Simulation summary

[LAK on r2SCAN geometries] InGaZnO4 (amorphous, low density, 4.75 g/cm³), Ga atom (bonded to 4 O at 1.81 to 1.90 Å), non-defective cell, melt-quench realization 2 (remark: such values missed their lab check; a learned potential made the glass): quadrupole coupling C_Q of ⁷¹Ga = 16.4 MHz